an isolated Co adatom on Ta(110) whose top layer contains Ti at a fraction of 1/4 was studied in GGA-PBEsol (remark: functionals disagree on its spin; the added element's arrangement is assumed), where its d_min(adatom–Ta) at the lowest-energy adsorption site equals 2.34 Å, its zad − z_top(clean) at the lowest-energy site equals 1.60 Å, its Bader charge at the most stable site equals -0.72 e and its abs(μ_spin) on the adatom (Hirshfeld, lowest site) equals 0.00 μ_B.